AlLi2 [C2/m, No. 12]
functional: DFT-PBEsol
mean atomic volume: 16.7 Å³ per atom

Al2Au2MgBa [P-3m1, No. 164]
functional: DFT-HSE06
formation energy from the elements: -0.59 eV/atom

LaAlS2 [P21/m]
functional: DFT-r2SCAN
theoretical bandgap energy: 0.98 eV

InScTe [P4/nmm]
functional: DFT-PBEsol
mean atomic volume: 28.5 Å³ per atom

BaLaNO [R3m]
functional: MACE-MPA-0 (machine-learned potential)
remark: without LO-TO splitting
highest phonon wavenumber at q = 0 (without LO–TO splitting): 413 cm⁻¹

NbMoN [P4/nmm], +1% biaxial strain in the (001) plane
functional: DFT-PBEsol
remark: without LO-TO splitting
highest phonon wavenumber at q = 0 (without LO–TO splitting): 598 cm⁻¹

MnCd3Te4 [P-43m]
functional: PET-OMat-S (machine-learned potential)
remark: not the ground state
formation energy from the elements: -0.38 eV/atom

Sr3BaSb2O [I4mm, No. 107]
functional: DFT-PBEsol
bulk modulus B_0: 40 GPa

VAu3SSe3 [R3m, No. 160], at the lattice parameters of Ag3VSSe3
functional: DFT-HSE06
lowest Γ-point phonon frequency excluding acoustic modes (imaginary reported as negative): 25.50 cm⁻¹

In2GaAlP4 [Pm], -1% uniaxial strain along [010]
functional: DFT-r2SCAN
remark: without LO-TO splitting
highest phonon wavenumber at q = 0 (without LO–TO splitting): 423 cm⁻¹

In5CuZr [P4/mmm, No. 123]
functional: PET-MAD-S 1.6 (machine-learned potential)
mean atomic volume: 21.8 Å³ per atom

Mg2La2Pd [I4/mmm], on the lattice of Mg2Sc2Pd
functional: OFR2
remark: doubtful
density of electronic states g(E) within roughly 0.2 eV on either side of the Fermi level: 0.821 states/eV per atom